Simulation summary

Compound & Symmetry & Case & Method & Result & observed \\
\hline
SnAu3 & Pm-3m, cubic & - & r²SCAN & density 15.47 g/cc; formation energy with respect to competing phases 104 meV atom⁻¹; E_coh 3.34 eV per atom; N(EF) 0.34 per eV per atom & - \\
Mg2WMo2O8 & Cmc21 & temperature: 300 & Boltzmann equation in PET-MAD, on a structure that the potential relaxed and DFT didn't & average κL at room temperature (MLIP, BTE) 14.82 W/m-K; largest principal value of the lattice thermal conductivity tensor at room temperature (machine learning interatomic potential, phonon BTE) 18.52 W/m-K; MLIP-BTE phonon thermal conductivity at room temperature, minimised over all directions 8.58 W/m-K; κph anisotropy ratio (max/min, 300 K, MLFF + BTE) 2.16; isotropic average of κl at room temperature in the absence of isotopic disorder (MLFF-based Boltzmann transport calculation) 15.17 W/m-K; mean frequency-normalised phonon linewidth at room temperature from MLIP-based Boltzmann transport 0.87 % & - \\
CdNb12Sb3 & Fm-3, cubic & - & r²SCAN & bulk modulus B0 172 GPa & - \\
Ni11Zn2O13 & Immm, orthorhombic & - & r2SCAN+U & mean atomic volume 9.2 Å3/atom & - \\
WTaTi2C4 & P2/m, monoclinic & - & anisotropic Eliashberg theory in r2SCAN & Tc within anisotropic Migdal-Eliashberg theory at the r2SCAN level 11.4 K & - \\
Al2OSe2 & P-3m1 & - & HSE06 & computed lowest direct bandgap 4.46 eV; density 3.16 g/cc; formation energy with respect to competing phases 76 meV atom⁻¹ & - \\
Bi2As(051) surface & Imma, orthorhombic & - & r2SCAN+rVV10 & electron work function 4.02 eV & - \\
GaInAuAgTe3Se & P1, triclinic & temperature: 900, bands: hse06, carriers: holes, doping: 19 & r2SCAN's bands fitted to HSE06's (with spin-orbit coupling) & HSE06 band gap of the underlying bands, including spin–orbit coupling 0.81 eV & - \\
VNaCl6(11-1) surface & C2/c, monoclinic & - & r2SCAN+rVV10 & surface formation energy 0.12 J/m2 & - \\
BeMgSe2 & Pna21, orthorhombic & - & HSE06 & computed band gap 4.16 eV & - \\
LiBaF3 (lithium barium fluoride) & Pm-3m, cubic & - & HSE06 & computed lowest direct bandgap 8.73 eV; density 5.23 g/cc; formation energy with respect to competing phases 18 meV atom⁻¹ & band gap = 9.8 eV, density = 5.24 g/cm³ (single crystal) \\
In3Te(10-14) surface & R-3m, rhombohedral & - & r2SCAN+rVV10 & electron work function 3.99 eV & - \\